Computed values

trigonal AgHgScI6 (P312) was studied in r2SCAN+rVV10, where its highest hole effective mass in any crystal direction equals 0.75 m_0, its energy separation to the next band at the valence band maximum equals 0.51 eV, its minimum energy separation to the next conduction band for states near the CBM equals 1.29 eV, its minimum energy spacing between the highest and second-highest valence bands near the band edge equals 0.36 eV, its maximum electron or hole effective mass over all directions equals 0.75 m_0 and its greater of the density-of-states masses mde and mdh equals 0.97 m_0.
Within r²SCAN, HgIn2Se4 (I-4) is found to have a highest hole effective mass in any crystal direction of 0.81 m_0, an energy separation to the next band at the valence band maximum of 0.00 eV, a minimum energy separation to the next conduction band for states near the CBM of 1.89 eV, a minimum energy spacing between the highest and second-highest valence bands near the band edge of 0.00 eV, a magnitude of the exchange splitting of the conduction band edge of 0.00 eV and a magnitude of the exchange splitting of the valence band edge of 0.00 eV.
InSbSi2Te6 (R3) was studied in r2SCAN+rVV10, where its highest hole effective mass in any crystal direction equals 1.27 m_0, its energy separation to the next band at the valence band maximum equals 0.66 eV, its minimum energy separation to the next conduction band for states near the CBM equals 0.99 eV, its minimum energy spacing between the highest and second-highest valence bands near the band edge equals 0.37 eV and its Nv*K* (electrons) equals 6.0.
Within r²SCAN, 2H-LiNbSe2 (P63/mmc) is found to have a highest hole effective mass in any crystal direction of 0.71 m_0, an energy separation to the next band at the valence band maximum of 0.92 eV, a minimum energy separation to the next conduction band for states near the CBM of 0.50 eV and a minimum energy spacing between the highest and second-highest valence bands near the band edge of 0.53 eV.
orthorhombic ordered Mg0.5Zn0.5O (Pna21) was studied in r²SCAN, where its highest hole effective mass in any crystal direction equals 4.54 m_0 and its energy separation to the next band at the valence band maximum equals 0.02 eV.
tetragonal LiCrS2 (I41/amd) was studied in r2SCAN+rVV10, where its highest hole effective mass in any crystal direction equals 6.87 m_0, its energy separation to the next band at the valence band maximum equals 0.11 eV, its minimum energy separation to the next conduction band for states near the CBM equals 0.03 eV and its minimum energy spacing between the highest and second-highest valence bands near the band edge equals 0.00 eV.
orthorhombic TlNbS3 (Pnma) was studied in r2SCAN+rVV10, where its highest hole effective mass in any crystal direction equals 1.94 m_0, its energy separation to the next band at the valence band maximum equals 0.19 eV, its minimum energy separation to the next conduction band for states near the CBM equals 0.00 eV, its minimum energy spacing between the highest and second-highest valence bands near the band edge equals 0.00 eV, its magnitude of the exchange splitting of the conduction band edge equals 0.00 eV and its magnitude of the exchange splitting of the valence band edge equals 0.00 eV.
tetragonal K5Sb2I (I4/mcm) was studied in r²SCAN (remark: or more), where its highest hole effective mass in any crystal direction equals 50 m_0.
orthorhombic TlCaI3 (Cmcm) was studied in r²SCAN, where its highest hole effective mass in any crystal direction equals 2.64 m_0, its energy separation to the next band at the valence band maximum equals 0.14 eV, its minimum energy separation to the next conduction band for states near the CBM equals 0.29 eV and its minimum energy spacing between the highest and second-highest valence bands near the band edge equals 0.00 eV.
NaZn3GaO5 (P1) was studied in r²SCAN, where its highest hole effective mass in any crystal direction equals 3.91 m_0, its energy separation to the next band at the valence band maximum equals 0.03 eV, its minimum energy separation to the next conduction band for states near the CBM equals 5.00 eV and its minimum energy spacing between the highest and second-highest valence bands near the band edge equals 0.01 eV.
Within r²SCAN, orthorhombic Sb2O3 (Pnma) is found to have a highest hole effective mass in any crystal direction of 7.85 m_0, an energy separation to the next band at the valence band maximum of 0.24 eV, a minimum energy separation to the next conduction band for states near the CBM of 0.00 eV, a minimum energy spacing between the highest and second-highest valence bands near the band edge of 0.00 eV, a magnitude of the exchange splitting of the conduction band edge of 0.00 eV and a magnitude of the exchange splitting of the valence band edge of 0.00 eV.
Within r²SCAN, orthorhombic ZnGa2O4 (Pbam) is found to have a highest hole effective mass in any crystal direction of 2.044 m_0 and an energy separation to the next band at the valence band maximum of 0.26 eV.
Within r²SCAN, cubic TlCdF3 (Pm-3m) is found to have a highest hole effective mass in any crystal direction of 1.07 m_0, an energy separation to the next band at the valence band maximum of 0.00 eV, a minimum energy separation to the next conduction band for states near the CBM of 3.19 eV, a minimum energy spacing between the highest and second-highest valence bands near the band edge of 0.00 eV, an averaged effective mass of the heavier carrier type (electron or hole) of 1.07 m_0 and a heavier-to-lighter carrier mean effective mass ratio of 1.76.
Within r²SCAN, monoclinic Zn2BeTe3 (Cc) is found to have a highest hole effective mass in any crystal direction of 0.613 m_0, an energy separation to the next band at the valence band maximum of 0.01 eV and a Nv*K* (electrons) of 2.6.
trigonal Li2SnI6 (P-31m) was studied in r2SCAN+rVV10, where its highest hole effective mass in any crystal direction equals 2.68 m_0, its energy separation to the next band at the valence band maximum equals 0.15 eV, its minimum energy separation to the next conduction band for states near the CBM equals 3.74 eV, its minimum energy spacing between the highest and second-highest valence bands near the band edge equals 0.00 eV and its average in-plane hole effective mass equals 1.17 m_0.
Within r2SCAN+rVV10, CsCl-type RbH is found to have a highest hole effective mass in any crystal direction of 0.55 m_0, an energy separation to the next band at the valence band maximum of 3.00 eV, a minimum energy separation to the next conduction band for states near the CBM of 2.80 eV, a minimum energy spacing between the highest and second-highest valence bands near the band edge of 3.00 eV, an averaged effective mass of the heavier carrier type (electron or hole) of 0.55 m_0 and a heavier-to-lighter carrier mean effective mass ratio of 1.34.
Within r²SCAN, tetragonal Zn4BeO5 (I-4) is found to have a highest hole effective mass in any crystal direction of 2.19 m_0, an energy separation to the next band at the valence band maximum of 0.00 eV, a minimum energy separation to the next conduction band for states near the CBM of 5.00 eV and a minimum energy spacing between the highest and second-highest valence bands near the band edge of 0.00 eV.
rhombohedral CaMg3Te4 (R-3m) was studied in r2SCAN+rVV10, where its highest hole effective mass in any crystal direction equals 1.34 m_0, its energy separation to the next band at the valence band maximum equals 0.13 eV, its minimum energy separation to the next conduction band for states near the CBM equals 0.84 eV and its minimum energy spacing between the highest and second-highest valence bands near the band edge equals 0.04 eV.
Within r2SCAN+rVV10, monoclinic ordered GeAs0.75P1.25 (Cm) is found to have a highest hole effective mass in any crystal direction of 1.52 m_0, an energy separation to the next band at the valence band maximum of 0.19 eV, a minimum energy separation to the next conduction band for states near the CBM of 0.23 eV, a minimum energy spacing between the highest and second-highest valence bands near the band edge of 0.04 eV and a limited electron density-of-states effective mass of 1.77 m_0.
Within r²SCAN, monoclinic Sb2OS2 (P21/m) is found to have a highest hole effective mass in any crystal direction of 37.56 m_0, an energy separation to the next band at the valence band maximum of 0.19 eV, a minimum energy separation to the next conduction band for states near the CBM of 0.00 eV, a minimum energy spacing between the highest and second-highest valence bands near the band edge of 0.08 eV and a ⟨mh*⟩ parallel to the layers (r²SCAN) of 0.10 m_0.
Within r2SCAN+rVV10, trigonal Mg2MnAs2 (P-3m1) is found to have a highest hole effective mass in any crystal direction of 1.46 m_0, an energy separation to the next band at the valence band maximum of 0.37 eV, a minimum energy separation to the next conduction band for states near the CBM of 0.57 eV and a minimum energy spacing between the highest and second-highest valence bands near the band edge of 0.23 eV.
Within r2SCAN+rVV10, Sr2GeS4 (P21/m) is found to have a highest hole effective mass in any crystal direction of 7.40 m_0, an energy separation to the next band at the valence band maximum of 0.36 eV, a minimum energy separation to the next conduction band for states near the CBM of 0.16 eV and a minimum same-k energy spacing between the topmost valence band and the next near the valence band maximum of 0.19 eV.
monoclinic PbHgI4 (C2/m) was studied in r²SCAN, where its highest hole effective mass in any crystal direction equals 1.34 m_0, its energy separation to the next band at the valence band maximum equals 0.40 eV, its minimum energy separation to the next conduction band for states near the CBM equals 1.77 eV, its minimum energy spacing between the highest and second-highest valence bands near the band edge equals 0.21 eV, its magnitude of the exchange splitting of the conduction band edge equals 0.00 eV and its magnitude of the exchange splitting of the valence band edge equals 0.00 eV.
β-ZrNCl was studied in a calculation of effective masses (r2SCAN on HSE06+D3's structure, without spin-orbit coupling), where its highest hole effective mass in any crystal direction equals 1.06 m_0, its m*_DOS,h equals 0.95 m_0, its energy separation to the next band at the valence band maximum equals 1.67 eV and its minimum energy spacing between the highest and second-highest valence bands near the band edge equals 1.50 eV.